Computed values

## HgZnCd2Mg2O6 [Cm]
DFT (PBEsol) results
enthalpy of mixing ΔH_mix from the Cm end members MgCdZnO3 and MgCdHgO3: 4.850 meV per atom

## 1T-HfSe2 [P-3m1], sheet, 3 layers
PBE+D3(BJ) results
E_vac − E_CBM: 5.06 eV

## BiSb5Te9 [Cm], sheet, 2 layers
r2SCAN+rVV10 results
ionization energy: 4.96 eV

## VNb, (100) film, about 8 Å thick, with W for the outermost V
DFT (PBE) results
remark: doubtful
electronic density of states near the Fermi level (within about 0.2 eV): 1.183 states/eV per atom